Calculations on a Zn atom (bonded to 4 O; 3.64 Å from the defect) at an O vacancy holding one H (charge -1; as H on metal; the missing O was bonded to 2 In and 1 Zn; nearest metals In at 1.8 Å, In at 1.8 Å, Zn at 2.0 Å, Ga at 3.0 Å and Ga at 3.4 Å) in a-InGaZnO4 (cooling rate 3 K/ps) with r2SCAN (remark: not checked against measurements; a learned potential made the glass; metals trap two of the electrons, and in HSE06 such forms are almost never as stable as charge +1; without the cell's charged background, about 0.2 eV higher per unit of positive charge; with the core hole its sign may differ) yield an initial-state Zn 1s binding-energy shift (relative to its element's mean in the defect-free film) of 0.15 eV and an initial-state Zn 1s binding-energy shift (relative to the same atom without the defect) of -0.37 eV.